Compound, Functional, O adsorption energy at 1/4 ML coverage [eV], Energy to exchange the top two layers with adsorbed oxygen [eV/atom]
chemisorbed O on 1 ML Ag/Ir(111) strained by +2.3%, the mean of r2SCAN and BEEF-vdW, -0.27, -0.21